Computed values

PBEsol on rescaled r²SCAN geometries gives an isolated [110] wire in vacuum, 0.56 nm in diameter, of intermetallic Al3Hf (space group I4/mmm) (D022 structure, 8 atoms per repeat, as Al6Hf2) (remark: partly reconstructed from the ideal cut; functionals differ widely on its moments; another spin state competes) a maximum magnetic moment per atomic site of 0.00 μ_B. rev-vdW-DF2 gives H adatom on Al/Rh-terminated RhAl(110) pre-dosed with N(CH3)2 at 3.0 nm⁻² (1.01 nm² cell) a nearest surface Rh distance from adsorbate H of 1.63 Å. G0W0@ωB97X-D3(BJ)//ωB97X-D3(BJ) gives gaseous LaO(OH) (name: hydroxooxolanthanum) (remark: not checked against measurements) a binding energy of occupied level 1, counted from the highest, with levels of like energy grouped of 8.3 eV, a binding energy of occupied level 2, counted from the highest, with levels of like energy grouped of 8.9 eV, a binding energy of occupied level 3, counted from the highest, with levels of like energy grouped of 10.3 eV, a binding energy of occupied level 4, counted from the highest, with levels of like energy grouped of 14.3 eV, a binding energy of occupied level 5, counted from the highest, with levels of like energy grouped of 21.0 eV and a binding energy of occupied level 6, counted from the highest, with levels of like energy grouped of 24.5 eV. RPBE//rev-vdW-DF2 predicts that (CH3)2NNH2 on ethylbenzene-modified Mo(110) (1.7 ethylbenzene molecules nm⁻²) (1.75 nm² cell, PhEt: ethylbenzene) (remark: the same calculation in rev-vdW-DF2 missed its lab check on clean surfaces; the search may have missed a lower arrangement of the layer) has a binding energy to the surface (negative if bound) of 0.12 eV. PBE0-D3(BJ) on r²SCAN+rVV10 geometries gives the reaction Ti-O + HBr → Ti-Br + H-O of one molecule with one Ti-O bond in TiO2 (amorphous) (at one 1.92 Å bond picked for a low transition state, with the attacked Ti bonded to 5 O, and the leaving O to 3 Ti at angles of 101° and 131° to the bond) (remark: the same calculation in r2SCAN+rVV10 missed its lab check on reaction energies; a learned potential made the glass; other bonds change too; the search is unsure in glasses with a metal; the molecule falls apart with no barrier; the attacked bond doesn't fully break) an energy of reaction from the separated gas molecule and glass, negative when energetically favored of -0.05 eV. LAK on r²SCAN geometries predicts that an O atom (bonded to 2 In and 1 Ga; 2.59 Å from the defect) at an O vacancy (charge +2; the missing O was bonded to 1 In and 2 Ga; nearest metals Ga at 2.1 Å, Ga at 2.3 Å, In at 2.4 Å, Ga at 3.1 Å and Ga at 3.2 Å) in amorphous In-Ga oxide (In:Ga = 1:5) (remark: such values missed their lab check; a learned potential made the glass; includes a lasting rearrangement of the glass) has a C_Q (e²qQ/h) of ¹⁷O of 4.34 MHz. DD-r²SCAN gives Cu_{La} in A-type La2O3 (net spin 1 μB at charge -1 and 0 μB at charge -2) (remark: it has rearranged away from the named sites; one vibration describes it poorly; such barriers missed their lab check, and real ones can be far lower) a classical barrier to electron trapping by the defect in charge state -1, from configuration-coordinate curves of 0.14 eV and a Marcus barrier height for electron trapping at the defect with charge -1 of 0.12 eV. LAK on r²SCAN geometries gives In-site-doped InSb (F-43m) with 2.3×10²⁰ Be atoms per cm³ (1.56% of that sublattice) (periodic array of neutral dopants, at the undoped r2SCAN+rVV10 lattice, no spin-orbit coupling) (remark: not checked against measurements) a depth of the Fermi level below the VBM (pristine host, same hole density, compensating jellium) of 0.126 eV.